Simulation summary

1. AlIn₃As₄ (P4̄3m), interstitial Zn atom (Znᵢ), ordered alloy, elemental reference states for all atomic chemical potentials: DFT-HSE06 (remark: a lower state may be missing; not checked against measurements) midgap formation energy 0.98 eV, favoured charge state with the Fermi energy at the middle of the band gap 2 e, formation energy (charge +2, Fermi level at VBM) -0.06 eV
2. amorphous InGaZnO4 of low density (4.75 g/cm³), O atom (neighbours Ga at 1.84 Å (which has 4 O), Zn at 1.89 Å (3 O), In at 2.09 Å (4 O); 2.82 Å from the defect) at an O vacancy (charge +2; the missing O was bonded to 1 In, 1 Ga and 1 Zn; nearest metals In at 2.3 Å, Zn at 2.4 Å, Ga at 2.7 Å, Zn at 2.9 Å and Zn at 3.5 Å): LAK on r²SCAN geometries (remark: such values missed their lab check; a learned potential made the glass; includes a lasting rearrangement of the glass) C_Q (e²qQ/h) of ¹⁷O 5.17 MHz, ηQ 0.18
3. reaction IrF* → Ir* + F* on Ir(111) precovered with 3.9 CO per nm², 1.03 nm² surface supercell: harmonic transition-state theory on rev-vdW-DF2 (remark: this method missed its lab check on clean surfaces' barriers) log10(k1/s⁻¹), forward step, T = 200 °C -1.9, log10(k1/s⁻¹), forward step, T = 300 °C 0.8, log10(k1/s⁻¹), forward step, T = 400 °C 2.6
4. reaction NbH3Cp2(g) + 4 SiH2Cl2(g) → NbSi2(s) + 2 SiCl2(g) + 5 C2H2(g) + 7/2 H2(g) + 4 HCl(g): RPBE//rev-vdW-DF2 (remark: this method missed its lab check, putting depositions too far uphill) ΔEel for the reaction 14.39 eV, reaction Gibbs energy at 200 °C with all gaseous species at partial pressures of 1 bar 7.03 eV, reaction Gibbs energy at 300 °C with all gaseous species at partial pressures of 1 bar 5.64 eV, reaction Gibbs energy at 400 °C with all gaseous species at partial pressures of 1 bar 4.25 eV